DFT results

At the harmonic transition-state theory on RPBE//rev-vdW-DF2 level, the reaction SiClN(C(CH3)(NCH3))(CH3)* → Me-amd* + SiCl* on Sc/Si-terminated ScSi(010) (axes c < a < b) (Me-amd: N,N'-dimethylacetamidinate) (remark: the program warned about an electronic state; the barrier may be far too high, as the path may not begin at the reactant's lowest pose; no saddle was found on the path; further bonds break past the saddle) shows a log10(kf/s⁻¹) at 200 °C of 7.6, a log10(kf/s⁻¹) at 300 °C of 8.7 and a log10(kf/s⁻¹) at 400 °C of 9.4.

According to ωB97M-V//ωB97X-D3(BJ), gaseous Rh(acac) (acac: acetylacetonate) (remark: a ground state's spin is unsure) has a multiplicity of the electronic ground state of 3.

According to r2SCAN ΔSCF on HSE06 geometries, an O atom (bonded to 2 Si at 1.63 to 1.68 Å with an angle of 121°; 3.3 Å from the defect's centre; 0.5 Å into the Si from the interface) at a Si dangling bond (backed by three Si, a model of the Pb1 centre) (charge 0; spin moment 1 μB; 1.1 Å into the Si from the interface) in a stack of SiO2 on Si(001) under 1.5% biaxial tension (remark: atoms' shifts narrowly missed their lab check; one small model of the interface; the mean of any spin-split line) has an O 1s BE shift vs. the same atom without the defect of -0.02 eV.

At the r2SCAN+rVV10 level, MoO2Cl2/OH:4H-SiC(0001), with each top-layer Si bonded to a single OH (coverage 1.02 per nm², intact) (remark: an idealized termination) shows a closest H···O hydrogen-bonding contact, surface O-H as donor of 2.04 Å, a maximum adsorption-induced Mo–O bond length change of 0.005 Å and a maximum adsorption-induced Mo–Cl bond length change of -0.004 Å.

At the LAK ΔSCF on r2SCAN geometries level, an O atom (neighbours Zn at 1.93 Å (which has 4 O), Zn at 1.98 Å (4 O), Zn at 2.00 Å (4 O), In at 2.11 Å (5 O); 2.29 Å from the defect) at an O vacancy (charge +2; the missing O was bonded to 1 Ga and 3 Zn; nearest metals Ga at 1.8 Å, Zn at 2.0 Å, Zn at 2.2 Å, Zn at 2.7 Å and In at 3.6 Å) in amorphous oxide with a metal composition of In:Ga:Zn = 2:1:2 (remark: not checked against measurements; a learned potential made the glass; without the cell's charged background, about 0.2 eV higher per unit of positive charge) shows an O 1s BE shift vs. mean O BE of the defect-free film of 0.33 eV.

According to r2SCAN ΔSCF on r2SCAN+rVV10 geometries, a C atom (in C9H15Pt; bonded to 2 H and C, and to 2 Ru of the surface) of the adsorbed product of the step Pt(MeCp)Me3 → C9H15Pt* + H* (Pt(MeCp)Me3 dissociates at a C-H bond of the ring's methyl) on Ru(0001)-p(2×2)-O (θ = 1/4, hcp sites) (coverage 0.99 per nm²) (remark: not checked against measurements; the product may have lower forms) has a core-level C 1s binding-energy shift (relative to C bonded to 3 H and C in gaseous Pt(MeCp)Me3, after adding the adsorbate-free surface's work function) of -1.68 eV, an initial-state part of the C 1s shift (relative to C bonded to 3 H and C in gaseous Pt(MeCp)Me3, after adding the adsorbate-free surface's work function) of 1.78 eV and a final-state (screening) part of the C 1s shift (relative to C bonded to 3 H and C in gaseous Pt(MeCp)Me3, after adding the adsorbate-free surface's work function) of -3.46 eV.

At the r2SCAN+rVV10//rev-vdW-DF2 level, the reaction Ru(EtCp)2(g) + SiH3CH3(g) → RuSi(s) + 2 cyclo[C(CHCH3)CHCHCHCH](g) + 1/7 cyclo[C(CCH2)CHCHCHCH](g) + 25/7 H2(g) (remark: this method missed its lab check, putting depositions too far uphill) shows an electronic energy of reaction of 2.70 eV, a reaction free energy at 200 °C with each gas at 1 bar of -0.30 eV, a reaction free energy at 300 °C with each gas at 1 bar of -0.81 eV and a reaction free energy at 400 °C with each gas at 1 bar of -1.33 eV.

According to HSE06 on r2SCAN geometries, an O atom (bonded to 2 In and 1 Ga; 2.86 Å from the defect) at an O vacancy holding two H (charge 0; as two H on metals; the missing O was bonded to 2 Ga and 1 Zn; nearest metals Ga at 1.9 Å, Zn at 2.1 Å, Ga at 2.2 Å, In at 3.4 Å and Ga at 3.7 Å) in InGaZnO4 (amorphous, low density, 5.24 g/cm³) (remark: such values missed their lab check; a learned potential made the glass) has a ¹⁷O quadrupolar coupling constant C_Q of 5.03 MHz.

According to DFT-r2SCAN, the (413) twinning boundary of C11b WSi2 (remark: not checked against measurements) has a grain boundary energy per unit area of 2.261 J/m^2 and an excess volume per unit area of 0.20 Å.

At the HSE06-D3(BJ)//r2SCAN+rVV10 level, the ligand transfer F* + B(CH3)3 → CH3* + BF(CH3)2, which hands CH3 to a top Zn atom (originally bonded to 4 F and 1 O) on fluorinated (10-10) facet of wurtzite-phase ZnO carrying 11.9 F per square nanometre (1.34 nm² cell) (remark: not checked against measurements; the surface is metastable, as it has a lower form) shows an E_ads of the reactant prior to reaction (more negative = stronger binding) of -0.41 eV, an overall reaction energy, separated reactants to separated products of -0.05 eV, an E(adsorbed products) − E(separated reactants) of -0.53 eV, an E_des(product) of 0.48 eV and an overall reaction energy for the lowest-energy surface structure found, separated reactants to separated products of -0.11 eV.

At the HSE06-D3(BJ)//r2SCAN+rVV10 level, the reaction GaH(g) + H* → GaH2* (insertion in a surface bond) at a surface N atom on GaN(000-1) surface with hydrogen adatoms (H on three top atoms in four, 1.05 nm² cell) (remark: not checked against measurements) shows an adsorption energy before reaction, E(adsorbed) − E(separated) of -1.64 eV and an E_rxn (product vs. separated reactants) of -1.71 eV.

According to r2SCAN on r2SCAN+rVV10 geometries, a C atom (in C4H12NSi; bonded to 3 H and C; one of 2 alike) of the adsorbed product of the step O-H* + SiH2(NEt2)2 → O-SiH2(NEt2)* + HNEt2 on amorphous SiO2 bearing 4.1 OH groups per square nanometer (coverage 0.69 per nm²) (remark: one small patch, and a learned potential made the glass; the surface is metastable, as it has a lower form; the product may have lower forms) has a net Bader charge of the carbon atom in the ground state of -0.02 e, a QTAIM charge of C in the presence of the core hole, including the hole's charge of -1.10 e, a ΔN_Bader of the adsorbate (core-hole state minus ground state, overestimates charge transfer) of 0.06 and a max–min spread in initial-state C 1s chemical shifts among like atoms of 0.14 eV.

According to B2GP-PLYP-D3(BJ)//ωB97X-D3(BJ), the gas-phase electron-impact dissociative ionization e + CrCl2 → CrCl⁺ + Cl + 2e (remark: not checked against measurements) has a thermodynamic energy threshold E_thr at 0 K of 12.00 eV.

According to r2SCAN+rVV10//rev-vdW-DF2, CH3C(CH2)NH2 on Ni/Si-terminated NiSi(111) (remark: the same calculation in rev-vdW-DF2 missed its lab check) has a ΔE_ads (negative for stable adsorption) of -2.68 eV and a reaction energy to form it from the gases CH4, NH3 and H2 of 0.96 eV.

At the DFT-PBEsol level, calcium- and tin-codoped wurtzite AlN, with 4.17% and 4.17% of cation sites occupied, respectively (stress-free, one quasi-random Al44Ca2Sn2N48 cell) (remark: the same calculation in r2SCAN+rVV10 missed its lab check) shows a kt2 (electromechanical coupling) of 8.1 %.

At the transition-state theory on HSE06-D3(BJ)//r2SCAN+rVV10 level, the reaction butanal → C4H8O(H)* (in which the surface's Si-H bond parts, with what it took from the surface in brackets) on Si(100)-(2×1) with two H per dimer, one on each dimer atom (1.18 nm² cell, gas at 10 Pa) (remark: r2SCAN+rVV10 missed its lab check on sticking probabilities; with estimated vibrations) shows a log₁₀ of the net reaction rate per surface site (s⁻¹) at 150 °C, side reactions ignored of -11.5, a log₁₀ of the net reaction rate per surface site (s⁻¹) at 250 °C, side reactions ignored of -9.4, a log₁₀ of the net reaction rate per surface site (s⁻¹) at 350 °C, side reactions ignored of -8.0 and a log₁₀ of the net reaction rate per surface site (s⁻¹) at 450 °C, side reactions ignored of -7.0.

According to DFT-r2SCAN, interstitial H in amorphous In-Ga-Zn oxide (In:Ga:Zn = 4:1:1) (174-atom sample no. 7, Fermi level at the conduction band minimum, against ½H2) (remark: a learned potential made the glass; not checked against measurements; includes a lasting rearrangement of the glass) has a defect formation energy at the lowest-energy site (q = -1, OH beside two trapped electrons) of 0.40 eV.

At the r2SCAN+rVV10 level, a Cl atom (in Cl3Hf; bonded to Hf; Cl-Hf 2.35 Å; one of 2 alike) of the adsorbed product of the step O-H* + HfCl4 → O-HfCl3* + HCl on hydroxyl-covered anatase TiO2(001) with a terminal OH density of 4.7 × 10¹⁴ cm⁻² (coverage 0.78 per nm²) (remark: the real surface's full reconstruction is left out; the product may have lower forms) shows a height above the topmost non-hydrogen atom of the adsorbate-free surface of 1.8 Å.

At the ωB97M-V//ωB97X-D3(BJ) level, the gas-phase ion-pair formation e⁻ + Ru(acac)2(CO)2 → Ru(acac)(CO)2⁺ + acac⁻ + e⁻ (acac: acetylacetonato) (remark: not checked against measurements) shows a thermodynamic energy threshold E_thr at 0 K of 7.97 eV.

At the LAK on r2SCAN geometries level, an O atom (bonded to 2 Ga and 1 Zn; 3.09 Å from the defect) at an O vacancy holding two H (charge 0; as two H on metals; the missing O was bonded to 1 Ga and 3 Zn; nearest metals Zn at 2.0 Å, Zn at 2.1 Å, Ga at 2.6 Å, Zn at 2.8 Å and Zn at 3.3 Å) in amorphous oxide with a metal composition of In:Ga:Zn = 1:3:6 (remark: such values missed their lab check; a learned potential made the glass) shows a ¹⁷O quadrupolar coupling constant C_Q of 4.49 MHz.

At the LAK on r2SCAN geometries level, the metal with the most spin at an O vacancy (charge +1) in amorphous oxide with a metal composition of In:Ga:Zn = 2:1:1 (remark: not checked against measurements; a learned potential made the glass; the isotropic part lacks core polarization; such forms are almost never the stable ones; some sites may ionize in a larger cell) shows an isotropic ⁶⁹Ga hyperfine coupling (mean over 5 sites where that is Ga) of 1703 MHz, an isotropic ⁶⁹Ga hyperfine coupling (lowest of 5 sites where that is Ga) of 598 MHz, an isotropic ⁶⁹Ga hyperfine coupling (highest of 5 sites where that is Ga) of 2303 MHz and a scatter (1σ) of the isotropic ⁶⁹Ga hyperfine coupling (over 5 sites where that is Ga) of 647 MHz.

According to DFT-r2SCAN, a Zn atom (bonded to 5 O; to 4 O without the defect; 3.72 Å from the defect) at interstitial H (charge -1; as H on metal; nearest metals Zn at 1.6 Å, Zn at 1.6 Å, Zn at 2.6 Å, Zn at 2.8 Å and Zn at 3.5 Å) in amorphous Ga-Zn-O with Ga:Zn = 1:2 (remark: not checked against measurements; a learned potential made the glass; usually not the lowest form at this charge; includes a lasting rearrangement of the glass; without the cell's charged background, about 0.2 eV higher per unit of positive charge; with the core hole its sign may differ) has an initial-state Zn 1s core-level binding energy shift relative to the Zn average in the defect-free film of 0.20 eV and a defect-induced initial-state shift in the Zn 1s binding energy of the same atom of 0.38 eV.

According to ωB97M-V//ωB97X-D3(BJ), the gas-phase bond fission of TiCl(NH3) yielding Ti(NH3) + Cl (remark: not checked against measurements; a ground state's spin is unsure) has a BDE(0 K) of 4.74 eV.

According to DFT-r2SCAN, an O atom (bonded to 3 In and 1 Zn; 3.17 Å from the defect) at interstitial H (charge +1; as a hydroxyl; nearest metals Zn at 2.4 Å, In at 2.5 Å, Zn at 2.6 Å, In at 2.6 Å and In at 2.7 Å) in amorphous In-Zn-O with In:Zn = 1:1 (remark: not checked against measurements; a learned potential made the glass; without the cell's charged background, about 0.2 eV higher per unit of positive charge; with the core hole its sign may differ) has an initial-state O 1s core-level binding energy shift relative to the O average in the defect-free film of -0.12 eV and a defect-induced initial-state shift in the O 1s binding energy of the same atom of -0.05 eV.

At the rev-vdW-DF2 with HSE06 band edges level, vanadium (V, which isn't a vacancy) on Mg's site in MgO in Fm-3m (with the pure elements as reservoirs) (remark: not checked against measurements) shows a defect formation enthalpy with the Fermi energy at midgap of 1.74 eV and a stable charge state q at midgap EF of 1 e.

At the PBE0-D3(BJ)//ωB97X-D3(BJ) level, the gas-phase electron-impact dissociative ionization e + AlH(SiH3) → Al(SiH3)⁺ + H + 2e (remark: not checked against measurements) shows a thermodynamic energy threshold E_thr at 0 K of 9.50 eV.

At the B2GP-PLYP-D3(BJ)//ωB97X-D3(BJ) level, the gas-phase dissociative electron attachment e⁻ + Se(iPr)Cl → Se(iPr) + Cl⁻ (remark: not checked against measurements) shows a thermodynamic energy threshold E_thr at 0 K of -0.87 eV.

At the r2SCAN-D4//ωB97X-D3(BJ) level, the gas-phase dissociative ionization e⁻ + VCl3(SMe) → VCl2(SMe)⁺ (rearranged) + Cl + 2 e⁻ (remark: not checked against measurements) shows a thermodynamic energy threshold E_thr at 0 K of 11.87 eV.

According to B2GP-PLYP-D3(BJ)//ωB97X-D3(BJ), gaseous AlHI (name: hydridoiodoaluminium) (remark: not checked against measurements) has a vertical IE of 7.89 eV, a VEA of 1.21 eV, an adiabatic electron affinity EA_ad of 1.76 eV and a VDE of the anion of 2.12 eV.

According to r2SCAN on r2SCAN+rVV10 geometries, a Pbcn ZrO2 (001) slab in vacuum (6 cation layers) (indexed on a 5.0 × 5.6 × 5.2 Å cell, with 2 H2O taken up on each face per 28 Å² cell) (remark: not checked against measurements) has a ΔE_bulk of the parent phase relative to the m-phase (P21/c) of 125.9 meV per cation.

According to DFT-r2SCAN, Mg incorporated on the Si sublattice (Mg(Si)) in beta-silicon nitride in P6_3/m has a magnesium Bader net charge at a total defect charge of -1 of 1.70 e and a magnesium Bader net charge at a total defect charge of -2 of 1.70 e.

At the r2SCAN+rVV10 level, titanium-doped HfO2, orthorhombic, space group Pbcn (No. 60), 6.25% cation-site doping (stress-free, one quasi-random Hf30Ti2O64 cell) shows an effective CN of Ti of 5.6, a mean bond length at Ti sites of 1.969 Å, an effective CN of Hf of 5.8, a mean bond length at Hf sites of 2.079 Å, an effective CN of O of 2.9 and a mean bond length at O sites of 2.071 Å.